At the LDA level, monoclinic NiAsS$_{3}$ in C2/m, no. 12 shows a DOS within ~0.2 eV of E$_{F}$ of 0.574 states/eV per atom.
According to GGA-PBE, trigonal Mg$_{4}$As$_{2}$O$_{9}$ in P$\bar{3}$c1, no. 165 (cell parameters taken from Mg$_{4}$Ta$_{2}$O$_{9}$) has an average nearest-neighbor distance ⟨d$_{NN}$⟩ of 1.937 angstrom and a ⟨d$_{NN}$⟩ (As site, 6-fold coordination) of 1.919 angstrom.